| compound | symmetry | system | theory | result |
|---|---|---|---|---|
| LaRuI | P6_3/mmc, no. 194 | - | r²SCAN+rVV10 | density 6.45 g/cm³; E_hull (compound itself excluded from the hull) 108 meV per atom; crystal binding energy relative to isolated atoms 5.01 eV/atom; D(EF) 0.56 per eV per atom |
| K3Ba2CaBi3 | Imm2, no. 44 | - | vdW-DF-cx | density 4.36 g/cm³; E_hull (compound itself excluded from the hull) 120 meV per atom |
| LaPdGa2 | Cmcm | - | r2SCAN meta-GGA | density 7.74 g/cm³; E_hull (compound itself excluded from the hull) 55 meV per atom; crystal binding energy relative to isolated atoms 4.22 eV/atom; D(EF) 0.47 per eV per atom |
| CuAl2PN4 | Pmn2_1, no. 31 | - | r2SCAN meta-GGA | density 4.23 g/cm³; E_hull (compound itself excluded from the hull) -43 meV per atom; crystal binding energy relative to isolated atoms 5.20 eV/atom |
| Ba2MgF6 | P63mc | - | r2SCAN meta-GGA | density 5.25 g/cm³; E_hull (compound itself excluded from the hull) 26 meV per atom; crystal binding energy relative to isolated atoms 5.28 eV/atom |
| CsPdCl3 | P6_3/mmc, no. 194 | - | r²SCAN+rVV10 | density 4.26 g/cm³; E_hull (compound itself excluded from the hull) 35 meV per atom; crystal binding energy relative to isolated atoms 3.23 eV/atom |
| Sc2Ni | Pnma | - | r2SCAN meta-GGA | density 4.41 g/cm³; E_hull (compound itself excluded from the hull) -10 meV per atom; crystal binding energy relative to isolated atoms 4.57 eV/atom; D(EF) 1.05 per eV per atom |
| Zr6CuIn2 | P-62m, no. 189 | - | r2SCAN meta-GGA | density 7.09 g/cm³; crystal binding energy relative to isolated atoms 4.99 eV/atom; D(EF) 1.041 per eV per atom |
| Pd6GeSiP | P-6, no. 174 | - | r2SCAN meta-GGA | density 9.83 g/cm³; crystal binding energy relative to isolated atoms 4.64 eV/atom; D(EF) 0.18 per eV per atom |
| RaBaSiS4 | Pnma, no. 62 | - | r²SCAN+rVV10 | density 4.59 g/cm³; crystal binding energy relative to isolated atoms 4.89 eV/atom |
| ThFe2Ge2 | I4/mmm | no spin | r2SCAN meta-GGA | density 9.83 g/cm³; crystal binding energy relative to isolated atoms 4.90 eV/atom; D(EF) 0.67 per eV per atom |
| CsPt | P6_3/mmc, no. 194 | - | r²SCAN+rVV10 | density 7.64 g/cm³; E_hull (compound itself excluded from the hull) 142 meV per atom; crystal binding energy relative to isolated atoms 3.48 eV/atom; D(EF) 0.48 per eV per atom |
| NaEuPO4 | I-4, no. 82 | - | r2SCAN meta-GGA | density 4.65 g/cm³; E_hull (compound itself excluded from the hull) 131 meV per atom; crystal binding energy relative to isolated atoms 5.27 eV/atom |
| LaAsTe | Pnma, no. 62 | - | r2SCAN meta-GGA | density 6.53 g/cm³; E_hull (compound itself excluded from the hull) -45 meV per atom; crystal binding energy relative to isolated atoms 4.53 eV/atom |
| LiCo6Ge2Si2P2 | P6/mmm | - | DFT (PBE) | density 6.67 g/cm³; E_hull (compound itself excluded from the hull) 71 meV per atom; crystal binding energy relative to isolated atoms 4.71 eV/atom; D(EF) 0.24 per eV per atom |
| NaCa2Fe2O5 | C2, no. 5 | - | PBE+U | density 4.04 g/cm³ |